Computed values

Q: What does vdW-DF-C09 give for the Mg₃Ir₂PtIn₃(101̄0) surface in P6̄2m (6.6 Å slab) (remark: doubtful: it includes the strain energy of another functional's geometry)?
A: The surface formation energy is 1.62 J m⁻².

Q: What does PET-OMAD-S (machine-learned potential) give for the (001) surface of PtCu4 in I4/m (7.4 Å film)?
A: The surface formation energy is 1.87 J m⁻².